Calculated properties

Within LDA, monoclinic (P21/c) ZrO2 with Y on 6.25% of the cation sites and Ta on 6.25% of the cation sites (stress-free, one quasi-random Zr28Y2Ta2O64 cell) is found to have a mean static relative permittivity at constant strain of 19.8, a lowest principal low-frequency permittivity at constant strain, electronic plus ionic of 16.0, a middle principal static relative permittivity at fixed strain of 20.7 and a maximum principal static dielectric constant, strain-clamped of 22.6.
P:Hf₀.₅Zr₀.₅O₂, monoclinic P21/c, with P on 12.5% and compensating vacancies on 3.12% of the cation sites (stress-free, one quasi-random Zr14Hf13P4O64 cell) was studied in HSE06, where its mean static relative permittivity at constant strain equals 18.7, its lowest principal low-frequency permittivity at constant strain, electronic plus ionic equals 16.2, its middle principal static relative permittivity at fixed strain equals 18.0 and its maximum principal static dielectric constant, strain-clamped equals 22.0.
polar orthorhombic (Pca21) ZrO₂ with Si on 6.25% of the cation sites ((111) film at 0% biaxial strain, one quasi-random Zr30Si2O64 cell) was studied in PBEsol (remark: not checked against measurements), where its mean static relative permittivity at constant strain equals 27.5, its εzz^S (static, z along the film normal) equals 28.2, its average high-frequency dielectric constant ε∞ equals 5.37, its static dielectric constant along the long a axis at fixed strain equals 20.7, its low-frequency dielectric constant along [010], clamped cell equals 30.3 and its static dielectric constant along the polar c axis at fixed strain equals 31.7.
polar orthorhombic (Pca21) Hf₀.₅Zr₀.₅O₂ with Ti on 6.25% of the cation sites ((111) film at -2% biaxial strain, one quasi-random Hf15Zr15Ti2O64 cell) was studied in r2SCAN+rVV10 (remark: not checked against measurements), where its mean static relative permittivity at constant strain equals 23.2, its εzz^S (static, z along the film normal) equals 24.8, its average high-frequency dielectric constant ε∞ equals 5.04, its static dielectric constant along the long a axis at fixed strain equals 20.4, its low-frequency dielectric constant along [010], clamped cell equals 24.8 and its static dielectric constant along the polar c axis at fixed strain equals 24.5.